Within optB86b-vdW, a two-layer vdW heterostructure stacked AbA CaC with MoSe₂ beneath H-WSTe (Te-W-S from the bottom) (sites lettered from the bottom, anions in capitals, strained to a common lattice) (remark: not checked against measurements; sensitive to the choice of valence shells) is found to have a ΔE relative to AbA BcB stacking of -9.38 meV per unit cell and an interlayer spacing d (between the facing atomic planes) of 3.336 Å.
2L WSe₂ (parallel, AbA/AbA) (at -1% biaxial strain, sites lettered from the bottom, anions in capitals) was studied in DFT-LDA (remark: not checked against measurements), where its ΔE relative to AbA BcB stacking equals 65.78 meV per unit cell and its interlayer spacing d (between the facing atomic planes) equals 3.817 Å.
Within DFT-LDA, R-stacked bilayer WS₂ halfway between the AbA BcB and AbA CaC stackings (at +1% biaxial strain, sites lettered from the bottom, anions in capitals) (remark: not checked against measurements) is found to have a ΔE relative to AbA BcB stacking of 18.32 meV per unit cell and an interlayer spacing d (between the facing atomic planes) of 3.064 Å.
Within DFT-LDA, a bilayer of H-WSTe (S-W-Te from the bottom) on WSe2 in AbA CaC stacking (sites lettered from the bottom, anions in capitals, strained to a common lattice) (remark: not checked against measurements) is found to have a ΔE relative to AbA BcB stacking of 10.73 meV per unit cell, an interlayer spacing d (between the facing atomic planes) of 2.977 Å, a potential step ΔV (upper minus lower vacuum) of 1395.1 mV, a rigid-layer shear mode frequency of 15.6 cm⁻¹ and an interlayer breathing mode of rigid layers of 26.6 cm⁻¹.
a bilayer of WSSe (S-W-Se from the bottom) on MoSSe (Se-Mo-S from the bottom) with its upper layer shifted 7/12 of the cell's long diagonal from AbA AbA stacking (sites lettered from the bottom, anions in capitals, strained to a common lattice, AbA BcB is at 1/3) was studied in r²SCAN+rVV10 (remark: not checked against measurements), where its ΔE relative to AbA BcB stacking equals 7.87 meV per unit cell, its interlayer spacing d (between the facing atomic planes) equals 3.138 Å and its potential step ΔV (upper minus lower vacuum) equals 51.0 mV.
Within r²SCAN+rVV10, a bilayer of WSSe (Se-W-S from the bottom) on MoSe2 with its upper layer shifted 1/6 of the cell's long diagonal from AbA AbA stacking (sites lettered from the bottom, anions in capitals, strained to a common lattice, AbA BcB is at 1/3) (remark: not checked against measurements) is found to have a ΔE relative to AbA BcB stacking of 40.84 meV per unit cell, an interlayer spacing d (between the facing atomic planes) of 3.633 Å and a potential step ΔV (upper minus lower vacuum) of -685.3 mV.
Within DFT-LDA, a bilayer of WSSe (S-W-Se from the bottom) on WSe2 midway between AbA BcB and AbA CaC stacking (sites lettered from the bottom, anions in capitals, strained to a common lattice) (remark: not checked against measurements) is found to have a ΔE relative to AbA BcB stacking of 23.80 meV per unit cell, an interlayer spacing d (between the facing atomic planes) of 3.125 Å and a potential step ΔV (upper minus lower vacuum) of 602.0 mV.
a parallel bilayer of H-MoTe2 midway between AbA BcB and AbA CaC stacking (at -1% biaxial strain, sites lettered from the bottom, anions in capitals) was studied in HSE06-D3(BJ) on r²SCAN+rVV10 geometries (remark: not checked against measurements; sensitive to the layer spacing, which this method didn't relax), where its ΔE relative to AbA BcB stacking equals 39.81 meV per unit cell.
a parallel bilayer of H-WTe2 on H-MoTe2 in AbA AbA stacking (sites lettered from the bottom, anions in capitals, strained to a common lattice) was studied in DFT-LDA (remark: not checked against measurements), where its ΔE relative to AbA BcB stacking equals 85.71 meV per unit cell, its interlayer spacing d (between the facing atomic planes) equals 4.209 Å and its potential step ΔV (upper minus lower vacuum) equals 18.2 mV.
a bilayer of WSSe (Se-W-S from the bottom) on WSSe (S-W-Se from the bottom) in AbA AbA stacking (sites lettered from the bottom, anions in capitals) was studied in HSE06-D3(BJ) on r²SCAN+rVV10 geometries (remark: not checked against measurements; sensitive to the layer spacing, which this method didn't relax), where its ΔE relative to AbA BcB stacking equals 126.21 meV per unit cell.
a parallel bilayer of MoS2 with its upper layer shifted 1/6 of the cell's long diagonal from AbA AbA stacking (at -4% biaxial strain, sites lettered from the bottom, anions in capitals, AbA BcB is at 1/3) was studied in r²SCAN+rVV10 (remark: not checked against measurements), where its ΔE relative to AbA BcB stacking equals 36.53 meV per unit cell, its interlayer spacing d (between the facing atomic planes) equals 3.478 Å and its potential step ΔV (upper minus lower vacuum) equals -6.9 mV.
Within rev-vdW-DF2, a parallel bilayer of MoSe2 midway between AbA BcB and AbA CaC stacking (at -4% biaxial strain, sites lettered from the bottom, anions in capitals) (remark: not checked against measurements; sensitive to the choice of valence shells) is found to have a ΔE relative to AbA BcB stacking of 14.15 meV per unit cell and an interlayer spacing d (between the facing atomic planes) of 3.342 Å.
Within optB86b-vdW, a bilayer of MoSSe (S-Mo-Se from the bottom) on MoSSe (Se-Mo-S from the bottom) in AbA AbA stacking (sites lettered from the bottom, anions in capitals) (remark: not checked against measurements; sensitive to the choice of valence shells) is found to have a ΔE relative to AbA BcB stacking of 75.83 meV per unit cell and an interlayer spacing d (between the facing atomic planes) of 3.623 Å.
Within HSE06-D3(BJ) on r²SCAN+rVV10 geometries, a parallel bilayer of MoSe2 on WSe2 midway between AbA BcB and AbA CaC stacking (sites lettered from the bottom, anions in capitals, strained to a common lattice) (remark: not checked against measurements; sensitive to the layer spacing, which this method didn't relax) is found to have a ΔE relative to AbA BcB stacking of 30.80 meV per unit cell.
Within optB86b-vdW, a bilayer of MoSSe (S-Mo-Se from the bottom) on MoSe2 in AbA AbA stacking (sites lettered from the bottom, anions in capitals, strained to a common lattice) (remark: not checked against measurements; sensitive to the choice of valence shells) is found to have a ΔE relative to AbA BcB stacking of 78.92 meV per unit cell and an interlayer spacing d (between the facing atomic planes) of 3.701 Å.